When ordered Ba0.5Sr0.5MgSi0.75Ge0.25 (space group No. 107) is calculated with r2SCAN, the frequency of the lowest Γ-point optical mode (negative values denote imaginary frequencies) is 77.63 cm⁻¹.

When LaFCl2 (space group No. 194) is calculated with r2SCAN+D3(BJ), the frequency of the lowest Γ-point optical mode (negative values denote imaginary frequencies) is 21.26 cm⁻¹.

When K2CdSnS4 (space group C2) is calculated with r2SCAN, the frequency of the lowest Γ-point optical mode (negative values denote imaginary frequencies) is 61.14 cm⁻¹, the average ε∞ is 4.199 and the static refractive index n(0) averaged over directions is 2.049.

We ran PBEsol on CaMgS2 (space group No. 166) and found that its frequency of the lowest Γ-point optical mode (negative values denote imaginary frequencies) is 175.1 cm⁻¹, its orientation-averaged phonon thermal conductivity at room temperature is 11.09 W/m-K, its κ_lat ⊥ c at room temperature is 10.66 W/m-K, its lattice contribution to the c-axis thermal conductivity at room temperature is 11.94 W/m-K and its lattice thermal conductivity (κxx + κyy + κzz)/3 at room temperature with one isotope per element is 11.55 W/m-K.

When ordered Hf0.5Zr0.5Li (space group No. 99) is calculated with r2SCAN, the frequency of the lowest Γ-point optical mode (negative values denote imaginary frequencies) is 134.4 cm⁻¹.

When PtCu3 (space group No. 166) is calculated with EAM (force field), the frequency of the lowest Γ-point optical mode (negative values denote imaginary frequencies) is 55.53 cm⁻¹.

We ran MACE-MPA-0 (machine-learned potential) on VRu2Zn (space group No. 123) and found that its frequency of the lowest Γ-point optical mode (negative values denote imaginary frequencies) is 138.7 cm⁻¹.

We ran SevenNet-l3i5 (machine-learned potential) on LaPdAuZn (space group No. 160) (same cell size and shape as LaPdCuZn) and found that its frequency of the lowest Γ-point optical mode (negative values denote imaginary frequencies) is 61.40 cm⁻¹.